1. N on Si's site with added H near the interface of SiO2 on Si(001) (model 2), 8.3 Å into the Si from interface 1: TASK (remark: one site in one model; shallow levels aren't counted; the passivant doesn't stay bonded at the defect) stable charge state throughout the Si band gap 0.00 e